Computed values

* the reaction HfCl4* + SiI3* → HfCl3* + SiClI3* on Si-terminated HfSi(210) (axes b < c < a): rev-vdW-DF2 (remark: close to its periodic image, so may depend on the cell's size; the barrier may be too low, as DFT didn't follow the whole path; a much lower path may exist) Hf-Cl separation at the saddle point for the dissociating bond 3.76 Å, chlorine-silicon distance in the activated complex (bond being formed) 2.30 Å, magnitude of the imaginary frequency at the transition state in the rigid-slab approximation 35 cm-1, total net Bader charge of the adsorbed species in the TS geometry -1.10 e, zero-point vibrational energy correction to the forward reaction barrier 0.00 eV